{"formula": "SiH2(NHtBu)2 adsorbed on Si(100)-(2×1), with one Cl on each dimer atom", "case": "molecularly adsorbed at 0.42 per nm²", "xc": "ωB97M-V//r2SCAN+rVV10", "remark": "not checked against measurements", "adsorption energy, defined as E(adsorbate/surface) − E(surface) − E(free adsorbate) [eV]": -0.56}
{"formula": "acetic acid adsorbed on hydroxylated monoclinic HfO2(-111), with 2.3 terminal OH, 2.3 bridging OH and 2.3 H2O per nm²", "case": "coverage 0.76 per nm², intact", "xc": "rev-vdW-DF2//r2SCAN+rVV10", "remark": "not checked against measurements; at best metastable, as a reacted form is lower in r2SCAN+rVV10", "adsorption energy, defined as E(adsorbate/surface) − E(surface) − E(free adsorbate) [eV]": -1.29}
{"formula": "MoOCl4 adsorbed on amorphous SiO2 with 2.1 OSiMe3 and 2.1 OH per nm²", "case": "coverage 0.69 per nm², intact", "xc": "r2SCAN+rVV10", "remark": "not checked against measurements; one small patch, and a learned potential made the glass; the surface is metastable, as it has a lower form", "adsorption energy, defined as E(adsorbate/surface) − E(surface) − E(free adsorbate) [eV]": -0.60}
{"formula": "NH adsorbed on amorphous Al2O3 with 7.2 OH per nm²", "case": "coverage 0.90 per nm², intact", "xc": "HSE06-D3//r2SCAN+rVV10", "remark": "not checked against measurements; one small patch, and a learned potential made the glass; the surface is metastable, as it has a lower form; at best metastable, as a reacted form is lower in r2SCAN+rVV10; a bond of the surface opens", "adsorption energy, defined as E(adsorbate/surface) − E(surface) − E(free adsorbate) [eV]": -1.32}